1. platinum nickel oxide (PtNiO<sub>4</sub>) in #10: HSE06+D3(BJ) calculated E<sub>g</sub> 1.79 eV
2. zinc titanium oxide (ZnTiO<sub>3</sub>) in #36, +1.5% axial strain in the [010] direction: HSE06 calculated E<sub>g</sub> 3.94 eV; vs experiment: unstrained ZnTiO3 (R-3): band gap = 3.1 eV
3. magnesium zinc selenide (MgZn<sub>4</sub>Se<sub>5</sub>) in #119, (001) biaxial strain, ε = -4.5%: HISS calculated E<sub>g</sub> 3.07 eV
4. rock-salt NaBr in #225: TPSSh calculated E<sub>g</sub> 5.24 eV; vs experiment: band gap = 7.4 eV
5. AuK<sub>3</sub>C<sub>4</sub>N<sub>4</sub> in #161: HSE06 calculated E<sub>g</sub> 5.70 eV
6. Ga<sub>3</sub>InP<sub>3</sub>As in #160: LDA (remark: doubtful: the gap is so narrow that the bands may be crossed or inverted) calculated E<sub>g</sub> 0.12 eV
7. Fe4Sn3 in I4/mmm: PBEsol calculated E<sub>g</sub> 0.00 eV
8. lanthanum copper phosphide (LaCuP) in #109: HSE12s calculated E<sub>g</sub> 0.00 eV
9. MgNbPt<sub>2</sub> intermetallic in #65: HSE06 calculated E<sub>g</sub> 0.00 eV
10. BrCl in #63, (100) biaxial strain, ε = -1%: LDA (VWN) calculated E<sub>g</sub> 1.76 eV
11. Cd<sub>5</sub>Cu intermetallic in #164, cell parameters taken from Ag<sub>5</sub>Cu: LDA (VWN) calculated E<sub>g</sub> 0.00 eV
12. Sc<sub>4</sub>Te<sub>5</sub>Se in #5: evGW0@PBEsol calculated E<sub>g</sub> 1.52 eV
13. CoNiAgIr intermetallic in #25, +1% [010] uniaxial strain, lateral dimensions fixed: HSE06 calculated E<sub>g</sub> 0.00 eV
14. Y2AlN3 in Immm, +2.4% biaxial strain in the (010) plane: PBEsol calculated E<sub>g</sub> 0.47 eV
15. TiHfGeSi<sub>3</sub> in #5: rev-vdW-DF2 calculated E<sub>g</sub> 0.00 eV
16. Pt<sub>6</sub>MgAl intermetallic in #225: HISS+SOC calculated E<sub>g</sub> 0.00 eV
17. Ga<sub>3</sub>Ni<sub>3</sub>RuFe<sub>2</sub>Mn<sub>3</sub> in #44: r2SCAN calculated E<sub>g</sub> 0.00 eV
18. gallium bismuth telluride (GaBiTe<sub>2</sub>) in #12: HISS calculated E<sub>g</sub> 0.51 eV
19. Ag<sub>3</sub>CuAu<sub>2</sub>Sn<sub>2</sub> intermetallic in #38: HSEsol calculated E<sub>g</sub> 0.00 eV
20. CdGePAs in I212121: LDA calculated E<sub>g</sub> 0.26 eV
21. BeZn3Te4 in P3m1: r²SCAN+rVV10 calculated E<sub>g</sub> 2.06 eV
22. magnesium mercury zinc telluride (MgHgZn<sub>2</sub>Te<sub>4</sub>) in #156, (0001) biaxial strain, ε = -2%: PBE0 calculated E<sub>g</sub> 1.95 eV
23. Zn<sub>3</sub>SeTe<sub>2</sub> in #115: optB86b-vdW calculated E<sub>g</sub> 0.94 eV
24. lithium scandium telluride (LiScTe<sub>2</sub>) in #156: LDA calculated E<sub>g</sub> 0.57 eV